Computed values

compound  theory  result
tetragonal Si₃Ge (112) [diamond structure (110)]/orthorhombic RuSb₂ (110) interface  r²SCAN+rVV10  work of interfacial separation 1.54 J m⁻²; shortest nearest-neighbor distance across the interface 2.52 angstrom; interface dipole (ID) 0.532 eV
P21/c Co2Al9(001) on Fm-3m Co(111)  r²SCAN+rVV10  work of interfacial separation 3.78 J m⁻²; shortest nearest-neighbor distance across the interface 2.26 angstrom; contact potential difference (CPD) -0.973 eV